Within r2SCAN, a contact between Al-terminated and Al2-terminated (110) faces of theta-phase CuAl2 with 3.3 chlorine atoms per square nanometer in between (written bottom/top, parallel close-packed rows) (remark: an idealized interface; a lower structure may exist) is found to have a nearest-neighbor Cl-Al distance (shortest) of 2.33 Å and a nearest-neighbor Cl-Cu distance (shortest) of 3.18 Å. The tin vacancy in rutile SnO2 (P42/mnm, tetragonal) (charge -1, spin 1/2, about C1 symmetry, nucleus: O with 3 Sn at 2.05 to 2.09 Å, 2.57 Å from the atom with the most spin) was studied in PBEsol on HSE06 geometries (remark: the state is in doubt), where its ¹⁷O isotropic hyperfine coupling constant equals -10.3 MHz, its uniaxial hyperfine constant b of the oxygen-17 nucleus (A∥ = a + 2b) equals -8.39 MHz, its oxygen-17 quadrupole coupling constant (QCC) equals 6.21 MHz and its Voronoi atomic spin population ρ equals 0.049 electrons. Within ωB97X-D3(BJ), gaseous Rh(Me-amd)2⁺ (singlet, cation of: bis(N,N'-dimethylacetamidinato)rhodium) (remark: a ground state's spin is unsure) is found to have a Hirshfeld charge of the rhodium atom of 0.44 e and a Hirshfeld charge on each N,N'-dimethylacetamidinato ligand of 0.28 e. Within RPBE//rev-vdW-DF2, c-[C(CHCH2)CHCHCHCHCH]* + O* → c-[C(CHCH)CHCHCHCHCH]* + OH* on Mo(111) (remark: not checked against measurements) is found to have a surface reaction energy ΔE, each adsorbate in its own cell of 0.49 eV. Within RPBE-D3//r2SCAN+rVV10, atomic S adsorbed on α-cristobalite SiO2(101) with 2.4 OSiMe3 and 2.4 OH per nm² (coverage 0.61 per nm², reacted: CH3S (with CH3 from the surface, on Si)) (remark: not checked against measurements; one of several forms of this termination; other products may be lower) is found to have a reactive adsorption energy relative to the gas-phase molecule (negative = exothermic) of -3.21 eV. CH2CHCHCHCHCH* → CH2CHCHCCHCH* + H* on Cu(111) was studied in optB88-vdW//rev-vdW-DF2 (remark: not checked against measurements), where its surface reaction energy ΔE, each adsorbate in its own cell equals 0.56 eV. Within r2SCAN, interstitial Ge in MgO (Fm-3m) (in the lowest form on its migration path) (remark: not checked against measurements) is found to have a relaxation volume ΔV_rel of the 0 charge state of 37.0 Å³. gaseous W(NMe2) (name: (dimethylamido)tungsten) was studied in ωB97M-V without VV10//ωB97X-D3(BJ) (remark: not checked against measurements), where its electronic contribution to the mean static polarizability equals 16.6 Å³. SiMe2Cl2 adsorbed on Si(100)-(2×1), with one Cl on each dimer atom (molecular adsorption, coverage 0.85 nm⁻²) was studied in rev-vdW-DF2//r2SCAN+rVV10 (remark: not checked against measurements), where its ΔE_ads (negative means binding) equals -0.28 eV. the Σ3 (111)[1-10] symmetric tilt grain boundary in fcc Au was studied in RPBE (remark: not checked against measurements), where its separation work equals 1.05 J/m2. the surface step Al(C2H5)3Cl* + Rh(CO)2* → Al(C2H5)2Cl* + Rh(C2H5)(CO)2* on the Al/Rh-terminated (110) face of RhAl was studied in r2SCAN+rVV10//rev-vdW-DF2 (remark: this method puts whole depositions too far uphill), where its surface reaction energy ΔE, each adsorbate in its own cell equals -0.64 eV. As(OEt)3 adsorbed on hydroxylated α-Al2O3(0001), with 15.3 bridging OH per nm² (coverage 0.73 per nm², intact) was studied in RPBE-D3//r2SCAN+rVV10 (remark: not checked against measurements), where its ΔE_ads (negative means binding) equals -1.13 eV. Within PBEsol, ilmenite-type LaAlO3 (stress-free) (remark: not checked against measurements; the ilmenite-type cell is probably only metastable; the ilmenite-type cell's phonons weren't tested) is found to have an energy above the perovskite phase of 1449.9 meV per formula unit. Within PBEsol, a surface Ca vacancy on Ca-terminated CaSi(010) (CrB structure) (ideal bulk truncation, energetically most favorable termination) (remark: the same calculation in r2SCAN missed its lab check on pure metals' adatoms) is found to have an activation energy for migration along [001] of 1.34 eV, an activation energy Q for [001] diffusion, formation plus migration, at exact stoichiometry and 300 °C of 2.31 eV, an energy barrier to migration at right angles to [001] of 1.68 eV and an Arrhenius activation energy for diffusion (formation + migration) at right angles to [001], stoichiometric material at 300 °C of 2.65 eV. Within LDA, the polar Pca2₁ phase of HfO2 with 6.25 cat.% La and 6.25 cat.% Ta (coherently strained (001) film, -2% biaxial, disorder represented by one Hf28La2Ta2O64 quasirandom cell, single ferroelectric domain, 1-axis long, 3-axis parallel to the fluorite-referenced polarization) (remark: not checked against measurements) is found to have an elastic constant C44 of 93 GPa, an elastic constant C55 of 101 GPa and an elastic constant C66 of 148 GPa. Within r2SCAN+rVV10//rev-vdW-DF2, Mo(OH)* → MoO* + H* on the Mo/N-terminated β-Mo2N(001) surface (remark: the same calculation in rev-vdW-DF2 missed its lab check) is found to have an activation energy from the adsorbed reactant of 1.14 eV.